1. reaction Hf(NH3)Cp2* → HfCp2* + NH3* on Hf/N-terminated HfN(100): harmonic transition-state theory on RPBE//rev-vdW-DF2 (remark: the saddle has no imaginary mode on a rigid slab) log10(k_f/s⁻¹) at 200 °C 9.9, log10(k_f/s⁻¹) at 300 °C 10.4, log10(k_f/s⁻¹) at 400 °C 10.8, log10 of the site-normalized backward rate constant in s⁻¹ at unit coverages, 300 °C 2.4
2. the reaction Si2Cl6* → 2 SiCl3* on Ni/Si-terminated NiSi(111) precovered with 0.6 iPr-dad per nm², 1.54 nm² cell, iPr-dad: 1,4-diisopropyl-1,4-diazabutadiene: harmonic transition-state theory on rev-vdW-DF2 (remark: this method missed its lab check on clean surfaces' barriers; only an estimate, as no saddle converged; may be too fast, as any rise to the separated fragments isn't counted) log10(k_f/s⁻¹) at 200 °C 7.6, log10(k_f/s⁻¹) at 300 °C 8.4, log10(k_f/s⁻¹) at 400 °C 9.0, log10 of the reactive sticking coefficient at 300 °C, neglecting site blocking by the layer -3.2
3. reaction Ru(dmbd)(CO)3* → Ru(CH3C(CH2)C(CH2)CH2)(CO)3* + H* on Al-terminated RuAl(100) precovered with 1.9 CH3CH(CH2)CH3 per nm², 1.61 nm² cell, dmbd: 2,3-dimethylbutadiene: harmonic transition-state theory on optB88-vdW//rev-vdW-DF2 (remark: the same calculation in rev-vdW-DF2 missed its lab check on clean surfaces' barriers; DFT didn't follow the whole path; may be too fast, as any rise to the separated fragments isn't counted) log10(k_f/s⁻¹) at 200 °C -1.3, log10(k_f/s⁻¹) at 300 °C 1.0, log10(k_f/s⁻¹) at 400 °C 2.6
4. surface step Ni(CH2CHCH2)* → Ni* + CH2CHCH2* on the Si-terminated (111) facet of NiSi2 at 7.8 Si/nm² precoverage, 1.15 nm² of surface per periodic cell: harmonic transition-state theory on RPBE//rev-vdW-DF2 (remark: the surface itself rearranges; the saddle has no imaginary mode on a rigid slab; DFT didn't follow the whole path) log10(k_f/s⁻¹) at 200 °C 3.0, log10(k_f/s⁻¹) at 300 °C 5.0, log10(k_f/s⁻¹) at 400 °C 6.4, log10 of the site-normalized backward rate constant in s⁻¹ at unit coverages, 300 °C 2.8
5. reaction RhCp(CO)2* → Rh(cyclo[CCHCHCHCH])(CO)2* + H* on Rh(211) precovered with 11.2 H per nm², 1.78 nm² of surface per periodic cell: harmonic transition-state theory on r2SCAN+rVV10//rev-vdW-DF2 (remark: the same calculation in rev-vdW-DF2 missed its lab check on clean surfaces' barriers; an adsorbate's ring lies on the surface, and has nearly left its metal; the barrier may be too low, as DFT didn't follow the whole path; DFT didn't follow the whole path; the saddle is mainly another motion than the bond's breaking; the slab's lower magnetic state isn't used; may be too fast, as any rise to the separated fragments isn't counted) log10(k_f/s⁻¹) at 200 °C 5.2, log10(k_f/s⁻¹) at 300 °C 6.7, log10(k_f/s⁻¹) at 400 °C 7.7
6. CCCCC* dissociating to CCC* + C2* on Al/Cu-terminated η2 CuAl(001) in the b < c < a axis convention: harmonic transition-state theory on optB88-vdW//rev-vdW-DF2 (remark: the same calculation in rev-vdW-DF2 missed its lab check on barriers; the barrier may be far too high, as the path may not begin at the reactant's lowest pose) log10(k_f/s⁻¹) at 200 °C -6.3, log10(k_f/s⁻¹) at 300 °C -3.0, log10(k_f/s⁻¹) at 400 °C -0.6, log10 of the site-normalized backward rate constant in s⁻¹ at unit coverages, 300 °C 7.8
7. the reaction Ru(chd)(CO)3* → Ru(cyclo[CH2CHCHCHCHCH])(CO)3* + H* on Ru/Si-terminated CsCl-type RuSi(110), chd: 1,3-cyclohexadiene: harmonic transition-state theory on rev-vdW-DF2 (remark: this method missed its lab check on barriers; the barrier may be too low, as DFT didn't follow the whole path; the barrier may be far too high, as the path may not begin at the reactant's lowest pose) log10(k_f/s⁻¹) at 200 °C -6.1, log10(k_f/s⁻¹) at 300 °C -2.4, log10(k_f/s⁻¹) at 400 °C 0.2, base-10 logarithm of the reactive sticking coefficient at 300 °C -5.9
8. the reaction Ir(cyclo[CH2CHCHCHCHCH])(EtCp)* → Ir(EtCp)* + cyclo[CH2CHCHCHCHCH]* on Ir(111): harmonic transition-state theory on optB88-vdW//rev-vdW-DF2 (remark: the same calculation in rev-vdW-DF2 missed its lab check on barriers; an adsorbate's ring lies on the surface, and has nearly left its metal) log10(k_f/s⁻¹) at 200 °C 6.7, log10(k_f/s⁻¹) at 300 °C 7.8, log10(k_f/s⁻¹) at 400 °C 8.6